First-principles data

scalar-relativistic PBE0 predicts that the isolated neutral Li–Si diatomic system (lowest state found, E(AB) − E(A) − E(B)) (remark: not checked against measurements) has an interatomic potential at 2 Å of -1.406 eV.
DLPNO-CCSD(T)/CBS//B3LYP-D4 plus ωB97M-V/SMD solvation predicts that the aqueous reaction Si(OH)2(CH3)(NHSiH3) + H3PO4 → Si(OH)2(CH3)(OP(O)(OH)2) + SiH3(NH2) (undissociated molecules at 1 mol/L in pure water, no explicit solvent) (remark: checked against only a few measurements) has a free energy of reaction ΔG_r (T = 25 °C) of -37.2 kJ/mol.
RPBE//r2SCAN+rVV10 predicts that the etch step (*Ge)2(*SiH)GeH + HF(g) → (*Ge)2(*SiH)GeF + H2(g) (HF replacing H) on Si0.5Ge0.5(100) 2×1 with a single H bonded to each dimer atom (1.22 nm² slab cell) (remark: not checked against measurements; one random arrangement of the alloy) has a binding energy of the reactant on the surface before reaction (negative if bound) of 0.03 eV, a reaction energy ΔE = E(separated products) − E(separated reactants) of -0.32 eV, a reaction energy to the adsorbed products, referenced to the separated reactants, excluding desorption of -0.27 eV and a product desorption energy of -0.04 eV.
harmonic transition-state theory on optB88-vdW//rev-vdW-DF2 predicts that the reaction Ru(chd)(CO)3* → Ru(chd)(CO)2* + CO* on Al-terminated RuAl(100) (chd: 1,3-cyclohexadiene) (remark: the same calculation in rev-vdW-DF2 missed its lab check on barriers; DFT didn't follow the whole path) has a log10 of the reverse rate coefficient in s⁻¹ per surface site at 300 °C, for unit coverages of the reacting species of -3.7 and a log10 of the reaction probability per gas-surface collision at 300 °C of 0.0.
transition-state theory on rev-vdW-DF2//r2SCAN+rVV10 predicts that the reaction GeH4 → GeH3* + H* on clean p(2×2)-reconstructed Si(100) surface with asymmetric dimers (10 Pa gas pressure, 1.18 nm² cell) (remark: this method missed its lab check on sticking probabilities; a lower path may exist) has a log10 of the site-normalized net reaction rate in s⁻¹ at 150 °C, with competing channels neglected of 1.9, a log10 of the site-normalized net reaction rate in s⁻¹ at 250 °C, with competing channels neglected of 1.8, a log10 of the site-normalized net reaction rate in s⁻¹ at 350 °C, with competing channels neglected of 1.8 and a log10 of the site-normalized net reaction rate in s⁻¹ at 450 °C, with competing channels neglected of 1.8.
DFT-PBEsol predicts that the A step (close-packed, with a square microfacet) on the (111) surface of iridium (Ir) [No. 225] (vicinal model: unreconstructed (335), single-height steps, terrace width = 8.6 Å) (remark: the same calculation in r2SCAN+rVV10 missed its lab check) has a step formation energy E_step per unit cell along the step of 719 meV and a step formation energy β per unit length of 265.3 meV/Å.
LAK on r2SCAN geometries predicts that an In atom (neighbours O at 2.11, 2.20, 2.22, 2.25 and 2.32 Å; H at 1.89 Å; nearest metal In at 3.12 Å; 1.89 Å from the defect) at an O vacancy holding two H (charge +2; as one H on metal and a hydroxyl; the missing O was bonded to 3 In and 1 Zn; nearest metals In at 2.0 Å, In at 2.5 Å, In at 2.6 Å, Zn at 2.6 Å and In at 3.6 Å) in a-In–Ga–Zn–O with cation ratio In:Ga:Zn = 5:1:3 (remark: such values missed their lab check, which had only other elements; a learned potential made the glass) has a C_Q (e²qQ/h) of ¹¹⁵In of -193 MHz and a η (EFG) of 0.50.
PBEsol ΔSCF on r2SCAN+rVV10 geometries predicts that a C atom (bonded to H, C and N; one of 2 alike) of intact adsorbed 1,3-dimethylimidazol-2-ylidene on clean Cu(111) surface (coverage 1.14 × 10¹⁴ cm⁻²) (remark: not checked against measurements; the hole is probably overscreened in this small cell; a charge-transfer final state, so the main line may lie higher) has a core-level C 1s binding-energy shift (relative to C bonded to H, C and N in gaseous IMe, after adding the adsorbate-free surface's work function) of 0.10 eV.
DFT (r2SCAN) gives Si incorporated on the Ga sublattice adjacent to a vacancy on the Zn sublattice in IGZO (InGaZnO4) [No. 10] (C1-symmetry configuration with q = -1, row-wise Ga–Zn order) an interatomic distance d_Si–O from the defect Si, averaged over 4 adjacent O atoms of 1.653 angstrom and a total spin magnetic moment of 0 μB.
DFT (r2SCAN) predicts that interstitial O in monoclinic hafnium oxide [No. 14] (net charge +2 e) (remark: such values missed their lab check, which had only other elements; the frozen core may make Hf's shifts 10 to 20% too large) has an initial-state ΔBE(Hf 4f) vs. defect-free crystal (single atom at r = 2.3 Å from defect center) of 0.77 eV, an initial-state ΔBE(Hf 4f) vs. defect-free crystal (single atom at r = 2.6 Å from defect center) of 0.45 eV, an initial-state E_B(defective) − E_B(pristine) for Hf 4f, averaged over 2 atoms 3.0 Å from the defect center of 0.62 eV and an initial-state ΔBE(Hf 4f) vs. defect-free crystal (single atom at r = 3.1 Å from defect center) of 0.43 eV.
DFT-PBEsol predicts that O on C's site in 4H-SiC [P63mc] (4H polytype, hexagonal (h) C site, charge +2) has an on-site spring constant k_min of oxygen in the most compliant direction of 8.0 eV/Å², an intermediate principal on-site spring constant k_mid of oxygen of 8.1 eV/Å² and an on-site force constant of O along the stiffest direction of 8.1 eV/Å².
HSE06 + Boltzmann transport with a constant mean free path gives LuNiGa4 [No. 63] (DFT-r2SCAN optimised structure, a_0 < c_0 < b_0) (remark: not checked against measurements) a transverse orbital magnetoresistance ratio averaged over three axes for field times mean free path of 100 T nm of 2.7 %, a transverse orbital magnetoresistance ratio averaged over three axes for field times mean free path of 1000 T nm of 56 %, a longitudinal orbital MR ratio [ρ(B) − ρ(0)]/ρ(0) at Bℓ = 100 T nm, three-axis mean of 1.6 % and a longitudinal orbital MR ratio [ρ(B) − ρ(0)]/ρ(0) at Bℓ = 1000 T nm, three-axis mean of 26 %.